Simulation summary

MnNi2Sb in P63/mmc by r2SCAN meta-GGA (remark: doubtful: it includes the strain energy of another functional's geometry) => formation enthalpy -0.20 eV per atom
SrTaNb2O6 in Amm2 by BLYP (remark: doubtful: it includes the strain energy of another functional's geometry) => formation enthalpy -2.39 eV per atom
FeNiGe2O6 in R-3 by DFT-LDA (remark: not the ground state; doubtful: it includes the strain energy of another functional's geometry) => formation enthalpy -1.41 eV per atom
Sc2YAlO6 in R3 by DFT (PBEsol) (remark: doubtful: it includes the strain energy of another functional's geometry) => formation enthalpy -3.44 eV per atom
ordered Ba0.5Sr0.5TiO3 in Pm, monoclinic by DFT (PBE) => formation enthalpy -3.09 eV per atom
NbVSe4 in Cmmm, orthorhombic by MACE-MPA-0 (machine-learned potential) (remark: not the ground state) => formation enthalpy -0.61 eV per atom
EuSnN2 in P3m1 by DFT (PBE) => formation enthalpy -0.33 eV per atom
Ba2SrHf3O9 in P4/mmm, tetragonal by DFT-LDA => formation enthalpy -3.79 eV per atom
GeSiO4 in P1, P1 order with 50% unlike pairs by DFT (PBE) (remark: doubtful: the cells may differ in a second way, such as a distortion that only some of them made, so their differences needn't come from the stated change) => formation enthalpy -2.19 eV per atom
ordered GeS0.25Se0.75 in Pm, monoclinic by DFT-LDA (remark: doubtful: it includes the strain energy of another functional's geometry) => formation enthalpy -0.24 eV per atom
InGa4AlN6 in P3m1 by PET-MAD-S 1.6 (machine-learned potential) => formation enthalpy -0.69 eV per atom
ordered SnTe1.5S0.5 in R-3m, rhombohedral by r2SCAN meta-GGA => formation enthalpy -0.19 eV per atom
LiCr8O13 in R-3, rhombohedral by PBE+U => formation enthalpy -2.18 eV per atom
ordered Hf0.5Ti0.5Si0.5Ge0.5 in Pmmm, orthorhombic by DFT (PBEsol) => formation enthalpy -0.53 eV per atom
HfZrCuP in P21/m, monoclinic by MACE-MPA-0 (machine-learned potential) => formation enthalpy -0.82 eV per atom
ordered Cd0.5Hg0.5MnS2 in P3m1, trigonal by optB88-vdW (remark: not the ground state) => formation enthalpy -0.62 eV per atom